Calculated properties

## O3 Rb3 Rh1 (Cmcm)
r2SCAN + SOC results
r2SCAN gap with SOC: 1.09 eV

## ZnSc2F8 (C2/m)
r2SCAN results
hole effective mass at 25° from [101]: 3.3 m_e
hole mass along the b-axis: 8.9 m_e
hole effective mass at 6° from [10−1]: 9.8 m_e

## Cu6 F12 Rh1 (R-3)
r2SCAN+U results
Drude plasma frequency: 0.83 eV
Fermi velocity v_F (rms): 0.85 ×10⁵ m/s
product of electrical resistivity ρ and carrier mean free path λ: 64.1 ×10⁻¹⁶ Ω m²
plasma frequency along the direction where it is lowest: 0.36 eV
Drude plasma energy (maximum over directions): 0.99 eV
figure of merit ρλ along the optimal transport axis: 46.5 ×10⁻¹⁶ Ω m²

## Ba1 Li1 Pu1 S3 (P21/m)
r2SCAN+rVV10 results
hull distance: 12 meV/atom
cohesion energy: 4.89 eV per atom
density: 5.27 g/cc
formation energy with SOC: -2.076 eV per atom

## N2 Sc3 (R-3m)
r2SCAN results
absorption cross section per particle volume (C_abs/V) for a small sphere immersed in water, 400 to 700 nm: 22 μm²/μm³
absorption cross section per particle volume (C_abs/V) for a small sphere immersed in water, 700 to 1350 nm: 11 μm²/μm³

## Mg1 Ni4 P2 (R-3m)
r2SCAN results
wavelength of the dip in R(λ): 720 nm
reflectance at the dip: 46 %

## Sr3SnBi4 (Pmn21), 119Sn Mössbauer spectrum
r2SCAN+rVV10 results
isomer shift (IS) at the Sn site relative to CaSnO3 or SnO2: 2.57 mm/s
ΔE_Q(Sn): -0.48 mm/s
Sn-site V_zz: 5.80 ×10²¹ V/m²
asymmetry parameter η of the Sn EFG tensor: 0.05

## Cu1 Ru3 Sc2 (R-3m)
r2SCAN results
hyperbolic spectral bandwidth Δ(ħω): 0.00 eV
interband ε_2 averaged over 800–2500 nm: 56